First-principles data

Crystal  Space group  Case  Theory  Remark  Top optical phonon [cm⁻¹]
NbVW$_2$  F$\bar{4}$3m  -  HSEsol  without LO-TO splitting  289
WMo2Cr  F-43m  -  BEEF-vdW  without LO-TO splitting  254
Be5SSe4  R3m  -  DFT-PBEsol  without LO-TO splitting  614
Al$_6$PAs$_4$Sb  P3m1  -  GFN1-xTB (tight binding)  without LO-TO splitting  411
Na2MgZnSTe2  Cm  -  DFT-r2SCAN  without LO-TO splitting  377
MoPt  Pmma  +1% axial strain in the [001] direction  DFT-HSE06  without LO-TO splitting  225
solid hydrogen peroxide (HO)  P41212  +2.4% biaxial strain in the (110) plane  HSE06+D3  without LO-TO splitting  3446
WSeTe  P$\bar{3}$m1  -  r2SCAN+rVV10  without LO-TO splitting  263
wurtzite magnesium telluride  -  biaxial ε$_∥$ = +1.5%, (0001) plane  WC  without LO-TO splitting  253
Cs$_2$SeI$_4$  I4/mmm  biaxial ε$_∥$ = +1.2%, (001) plane  CHGNet 0.3.0+D3(BJ) (machine-learned potential)  without LO-TO splitting  124
MoCo$_3$  Pm$\bar{3}$m  -  EAM (force field)  without LO-TO splitting  289
Sr$_2$SeI$_2$  P$\bar{3}$m1  -  rVV10  without LO-TO splitting  162
SrGeP$_2$  I$\bar{4}$2d  -  SevenNet-0 (machine-learned potential)  without LO-TO splitting  312
Cd$_2$Zn$_3$SSe$_4$  R3m  -  HISS  without LO-TO splitting  327
MgScCu4  F-43m  -2% uniaxial strain along [111]  DFT-HSE06  without LO-TO splitting  290
CsCl-type TiRu  -  sheared by +6.75% between the [001] and [110] axes  PET-OMAD-S (machine-learned potential)  without LO-TO splitting  236
Ti$_3$Rh$_2$NiGaAl$_2$  Amm2  -  SevenNet-0 (machine-learned potential)  without LO-TO splitting  273
CaZnP  C2/m  +1% axial strain in the [010] direction  PET-MAD-S 1.6+D3(BJ) (machine-learned potential)  without LO-TO splitting  291
EuZn3In  I4mm  -  SevenNet-l3i5 (machine-learned potential)  without LO-TO splitting  167
AlB2-type hafnium diboride  P6/mmm  +2% axial strain in the [1$\bar{1}$00] direction  DFT-r2SCAN  without LO-TO splitting  805
Cs2Na3AgF6  C2  -  DFT-PBEsol  without LO-TO splitting  333
Zr6In2N  Fm-3m  -  PET-OMAD-S (machine-learned potential)  without LO-TO splitting  518
Mo$_3$S$_5$Se  R3  at the lattice parameters of Zr$_3$S$_5$Se  rVV10  without LO-TO splitting  422
cadmium(II) bromide (CdBr$_2$)  P3m1  -  r2SCAN+D3(BJ)  without LO-TO splitting  184